Calculated properties

Compound; Symmetry; Functional; Energy barrier for interlayer sliding [meV/Å²]; Interlayer slip barrier (harder-to-shear interface if there are two) [meV/Å²]
ThTe2; P-3m1; r²SCAN+U+rVV10; 1.67; 1.67
Sc2Al2Te5; P6_3/mmc; r²SCAN+D4; 1.93; 1.93